DFT results

## Si dangling-bond defect (nearest neighbors: two O, one Si) near the Si<sub>0.75</sub>Ge<sub>0.25</sub>(110)/SiO<sub>2</sub> interface with the Si<sub>0.75</sub>Ge<sub>0.25</sub> epitaxially strained to Si, 1.4 Å into the amorphous SiO2 from interface 1, total charge 0, reaction: Si-H + H2O → Si-OH + H2
HSE06 + transition-state theory with a kT/h prefactor results
remark: one path at one site in one model; not checked against measurements
decadic logarithm of the forward rate constant in 1/s, corrected for zero-point energy, at 125 °C: -6.9
decadic logarithm of the forward rate constant in 1/s, corrected for zero-point energy, at 400 °C: 1.4